First-principles data

rev-vdW-DF2 gives the reaction SiCl* → Cl* + Si* on Si-terminated C49-TiSi2(021) (axes a < c < b) (remark: this method missed its lab check) a forward activation barrier from the adsorbed reactant of 0.71 eV.

ωB97M-V//ωB97X-D3(BJ) gives removal of one neutral bromine atom from CClBr2⁺ in vacuum to leave CClBr⁺ (remark: not checked against measurements) a dissociation energy at 0 K of 3.30 eV.